{"compound": "triclinic SrSbVO5", "space_group": "#2", "method": "DFT (r2SCAN)", "computed E_gap [eV]": 2.4}
{"compound": "monoclinic Pd-Al compound Pd5Al6", "space_group": "#12", "system": "Zn-for-Al substitution (Zn_{Al}) (12-fold site), 1 in 30", "method": "DFT-LDA", "DOS within ~0.4 eV of EF [states/eV per atom]": 0.325}
{"compound": "orthorhombic nickel monoboride", "space_group": "#63", "system": "In-for-Ni substitution (In_{Ni}), 1 in 12", "method": "DFT-LDA", "DOS within ~0.4 eV of EF [states/eV per atom]": 0.414}
{"compound": "monoclinic ordered CaGa1.5Al0.5", "space_group": "#8", "system": "(0 1 0) surface plane, 6.7 Å film", "method": "hybrid DFT (HSE06)", "remark": "doubtful: it includes the strain energy of another functional's geometry", "surface formation energy [J m-2]": 0.9}
{"compound": "trigonal rubidium magnesium iron hydride (Rb2MgFeH6)", "space_group": "#164", "system": "(11-20) surface plane, 11.9 Å film", "method": "DFT-LDA", "remark": "doubtful: it includes the strain energy of another functional's geometry", "surface formation energy [J m-2]": 0.4}
{"compound": "Rh-Pt-Bi compound RhPt2Bi4", "system": "(001) thin film, about 12 Å thick (on the ordered crystal's own axes), with Sn for the outermost Bi", "method": "HISS+SOC", "DOS within ~0.2 eV of EF [states/eV per atom]": 0.393}
{"compound": "orthorhombic Ti-Cu-Al compound Ti2Cu3Al", "space_group": "#65", "system": "(0 1 0) surface plane, 19.0 Å film", "method": "AM05", "vacuum work function [eV]": 3.3}
{"compound": "monoclinic hafnium tantalum nickel silicide (HfTaNiSi2)", "space_group": "#12", "method": "hybrid DFT (HSE06)", "DOS within ~0.2 eV of EF [states/eV per atom]": 0.325}
{"compound": "PuNiC2", "space_group": "Amm2", "method": "rVV10", "net magnetic moment μ [μB per atom]": 1.3}
{"compound": "tetragonal yttrium cobalt germanide (YCo2Ge2)", "space_group": "#139", "system": "(1 0 0) surface plane, 5.8 Å film", "method": "DFT (PBEsol)", "surface formation energy [J m-2]": 2.1}
{"compound": "Ba3GaO5", "space_group": "I4/mcm", "system": "N substituting for O (14-fold site), 1 in 20", "method": "hybrid DFT (HSE06)", "DOS within ~0.4 eV of EF [states/eV per atom]": 0.683}
{"compound": "orthorhombic Sr-Ag-In compound SrAgIn2", "space_group": "#63", "system": "neutral vacant In site (Va_{In}), 32-atom cell, from the pure elements", "method": "hybrid DFT (HSE06)", "remark": "doubtful: it includes the strain energy of another functional's geometry", "formation energy E_f [eV]": 1.2}
{"compound": "orthorhombic molybdenum chromium nitride (Mo5Cr3N8)", "space_group": "#25", "system": "neutral C interstitial (C_{i}), 32-atom cell", "method": "DFT-LDA", "DOS within ~0.4 eV of EF [states/eV per atom]": 0.516}
{"compound": "La3Al3Si", "space_group": "Imm2", "system": "(010) surface, 11.0 Å film", "method": "hybrid DFT (HSE06)", "DOS within ~0.2 eV of EF [states/eV per atom]": 0.597}
{"compound": "hexagonal Fe3Cr3GeAs2", "space_group": "#189", "system": "(10-10) surface plane, 15.3 Å film", "method": "hybrid DFT (HSE06)", "DOS within ~0.2 eV of EF [states/eV per atom]": 0.192, "near-EF spin polarization [%]": 12.41, "largest single-site spin moment (m_max) [μB]": 3.494}
{"compound": "monoclinic lanthanum titanium oxide (LaTi3O7)", "space_group": "#11", "system": "S-for-O substitution (S_{O}) (site 5 of 7), 1 in 28", "method": "DFT (PBEsol)", "remark": "doubtful: the average over energy may be far from the value at the Fermi level itself, and can even change the other way", "DOS within ~0.4 eV of EF [states/eV per atom]": 0.294}
{"compound": "scheelite-type strontium molybdate", "space_group": "#88", "system": "Re-for-Sr substitution (Re_{Sr}), 1 in 4", "method": "DD-RSH-CAM", "computed ε(lowest unoccupied) − ε(highest occupied) [eV]": 3.475, "total spin magnetic moment of the cell [μB]": 1, "largest single-site spin moment (m_max) [μB]": 1.739}
{"compound": "Fe-Pt-Ni compound Fe3PtNi2", "system": "(110) thin film, about 7 Å thick (on the ordered crystal's own axes), with W for the outermost Fe", "method": "DFT (r2SCAN)", "net magnetic moment μ [μB per atom]": 0.5}
{"compound": "monoclinic Mg-La-Cu-Ga compound MgLaCu2Ga2", "space_group": "#12", "method": "DFT (r2SCAN)", "cell parameter a [angstrom]": 7.398, "unit-cell edge length b [angstrom]": 4.271, "c-axis length [angstrom]": 7.152}
{"compound": "V4ZnGeC2", "space_group": "P-6m2", "system": "N substituting for C, 1 in 8", "method": "DFT (PBEsol)", "DOS within ~0.4 eV of EF [states/eV per atom]": 0.648}
{"compound": "trigonal Ti2HfC2N", "space_group": "#156", "method": "DFT (r2SCAN)", "DOS within ~0.2 eV of EF [states/eV per atom]": 0.205}
{"compound": "cubic InTa4Se4S4", "space_group": "#216", "system": "(0 0 1) surface plane, 5.2 Å film", "method": "hybrid DFT (HSE06)", "vacuum work function [eV]": 4.5}
{"compound": "rhombohedral copper molybdenum chloride (Cu2MoCl6)", "space_group": "#146", "system": "freestanding sheet, 2 layers", "method": "vdW-DF2", "computed E_gap [eV]": 0.0}
{"compound": "Co3Si", "space_group": "Cmcm", "system": "(010) surface, 11.0 Å film", "method": "DFT (r2SCAN)", "average nearest-neighbour interatomic distance [angstrom]": 2.338, "slab thickness between the outermost nuclei [angstrom]": 9.499, "smallest interatomic separation [angstrom]": 2.308}